CsNaZnS2, (001) slab, thickness t ≈ 8 Å (ordered-cell indices); BLYP; ionisation energy 3.67 eV
(010)-oriented Y4SnTe4 surface (C2/m), thickness t = 8.6 Å; SCAN+rVV10; ionisation energy 4.28 eV
(100)-oriented In4SnTe5 surface (I4/mmm), thickness t = 4.4 Å; r²SCAN; ionisation energy 5.16 eV
NaCoF3 (Cmcm), (110) surface, 8.5 Å film; HSE06; ionisation energy 6.93 eV
(11-20)-oriented BaCdOPo surface (P63mc), thickness t = 8.9 Å; r2SCAN+D4; ionisation energy 4.75 eV
(11-20)-oriented In2Ga2P3As surface (P3m1), thickness t = 8.0 Å; r2SCAN+D3(BJ); ionisation energy 5.51 eV
Pb6Se5Te (P-3m1), (10-10) surface, 11.3 Å film; HSE06; ionisation energy 5.17 eV
(110)-oriented PbCO2Cl surface (C2/m), thickness t = 8.3 Å; PBEsol; ionisation energy 6.56 eV
CsGeBiBr6 (P312), (11-20) surface, 3.6 Å film; WC; ionisation energy 5.91 eV
(010)-oriented LuBiO4 surface (C2/c), thickness t = 16.4 Å; PBEsol+D3(BJ); ionisation energy 7.02 eV
(110)-oriented Cs2Al2P2S surface (C2/m), thickness t = 11.2 Å; HSE06; ionisation energy 3.60 eV
(010)-oriented TiSi3C4 surface (Cm), thickness t = 6.3 Å; HSE06; ionisation energy 5.44 eV
(110)-oriented Fe2HfF8 surface (I-42m), thickness t = 3.5 Å; r²SCAN (remark: doubtful: the run may have ended in a false, metastable or unconverged electronic or spin state); ionisation energy 6.84 eV
(100)-oriented RbMgSb surface (P4/nmm), thickness t = 21.8 Å; r2SCAN+D3(BJ); ionisation energy 3.55 eV
Tl5InS4 (C2/m), sheet, 2 layers; LDA; ionisation energy 4.83 eV
(110)-oriented Rb2NaRhF6 surface (Fm-3m), thickness t = 12.0 Å; LDA; ionisation energy 4.85 eV